crystal; system; theory; remark; saddle-point energy relative to the initial site, ZPE not included [eV]
outward diffusion of S at the Ir(111) surface; 1.7 S atoms/nm², from its most stable site 2.15 to 4.3 Å deep to that up to 2.15 Å deep; r2SCAN+rVV10 on rescaled rev-vdW-DF2 geometries; "not checked against measurements; a host atom moved far off its site; the saddle leads to a state with a displaced host atom; not the effective barrier, as the route passes a lower minimum that would trap the atom"; 0.08